Computed values

m-HfO2, P_O, Wyckoff position 4e, coordinated by 3 Hf and 1 O at 2.19 Å on average, chemical potentials chosen to minimize the formation energy, μ_P = -0.16 eV and μ_O = -4.35 eV referenced to the elements
functional: r2SCAN with HSE06 band edges
remark: not checked against measurements
energy of formation for net charge -3 with the electron chemical potential at the VBM: 18.94 eV

ordered Hf0.5Zr0.5O2 (P21), Sr_Hf, ordered alloy, under the most favorable growth conditions for the defect, Δμ_Sr = -5.72 eV and Δμ_Hf = -9.21 eV relative to the elemental phases
functional: r2SCAN with HSE06 band edges
remark: not checked against measurements
energy of formation for net charge 0 with the electron chemical potential at the VBM: 4.17 eV
energy of formation for net charge -2 with the electron chemical potential at the VBM: 6.44 eV
E_form (E_F at midgap): 0.73 eV

cristobalite-like GeSe2 (I-42d), B_i, optimal growth conditions for doping, B at -0.11 eV on a chemical-potential scale where the pure element is 0
functional: r2SCAN+rVV10 with HSE06 band edges
remark: a lower state may be missing; not checked against measurements
energy of formation for net charge -2 with the electron chemical potential at the VBM: 5.66 eV
energy of formation for net charge -3 with the electron chemical potential at the VBM: 7.22 eV

wurtzite CdSe, F_i, optimal growth conditions for doping, F at -3.08 eV on a chemical-potential scale where the pure element is 0
functional: r2SCAN+rVV10 with HSE06 band edges
remark: a lower state may be missing; not checked against measurements
energy of formation for net charge +1 with the electron chemical potential at the VBM: 1.17 eV